Simulation summary

Task: estimate the r²SCAN result for PbBi₂NpO₈ (Cmmm, #65).
Answer: total spin moment (SOC included) 0.58 μB per formula unit

Q: What does r²SCAN give for Li₂Ba₃TaO₆ (P-3m1, #164)?
A: The total spin moment (SOC included) is 0.54 μB per formula unit.

Task: estimate the r²SCAN result for Bi₂MgAlO₆ (P2₁/c, #14).
Answer: total spin moment (SOC included) 0.50 μB per formula unit

Q: What does r²SCAN give for Sc₅Ti₅Sn₆ (Amm2, #38)?
A: The total spin moment (SOC included) is 4.99 μB per formula unit.